Calculated properties

Cu₅Pt [P3̄m1]
functional: PBE
remark: doubtful: it includes the strain energy of another functional's geometry
energy of formation: -0.01 eV per atom

MoWS₂Te₂ [P3m1], neutral Mo on the Te site (Mo_Te) (next to 3 Mo), cell size N_atoms = 24
functional: rev-vdW-DF2
net spin moment of the cell: 2 μB
largest spin moment on one atom: 1.378 μB

TiZrHfN₃ [P3m1]
functional: LDA
density of states within about 0.4 eV of the Fermi level: 0.336 states/eV per atom

Al₅P₂As₃ [Imm2], (100) surface, 7.9-Å-thick slab
functional: PBEsol
ionization potential: 5.54 eV

manganese molybdate [P2/c], (001) surface, 4.7-Å-thick slab
functional: LDA
remark: not the ground state
net moment: 0.66 μB per atom

GaAlO3 [R-3], Co substituting for Ga, 1 in 8
functional: PBEsol
lattice constant a: 4.884 Å
lattice constant c: 13.26 Å
mean distance from the doped site to its 6 nearest neighbours: 2.020 Å
change in volume per atom: 0.086 %

Co [Fm-3m], (111) surface, 8.1 Å film
functional: WC
work function: 5.12 eV
measured: Co (fcc, Fm-3m): work function = 5 eV

MoAsF [R3m]
functional: PBE+D3(BJ)
remark: without LO-TO splitting
top optical phonon: 435 cm⁻¹

ZnCdS₂ [P3m1], (112̄0) surface, 5.9-Å-thick slab
functional: PBEsol
electron affinity: 3.86 eV

CsCl-type cesium iodide, (110) surface, 13.2-Å-thick slab
functional: revPBE+D3
calculated band gap: 3.44 eV
measured: bulk CsI (CsCl type, Pm-3m): band gap = 6.1 eV

InN [F-43m], (110) surface, 14.1 Å film
functional: r2SCAN
electron affinity: 4.87 eV
measured: InN (P63mc): electron affinity = 5.8 eV (approximate value)

SrCuP [P63/mmc]
functional: LDA
density of states within about 0.4 eV of the Fermi level: 0.152 states/eV per atom

Cu₂SrS₂ [I4/mmm]
functional: r²SCAN0
calculated smallest direct gap: 2.919 eV

Ti₃SrBa₂O₉ [P3m1]
functional: MACE-MPA-0 (machine-learned potential)
bulk modulus: 112 GPa

NbCrS₂Se₂ [P2/m]
functional: vdW-DF
density of states within about 0.2 eV of the Fermi level: 0.385 states/eV per atom
spin polarisation near the Fermi level: 18.70 %
largest spin moment on one atom: 2.485 μB

GaIn₂As₂Sb [Imm2], (010) surface, 12.9-Å-thick slab
functional: PET-OMat-S+D3(BJ) (machine-learned potential)
surface energy: 0.68 J/m²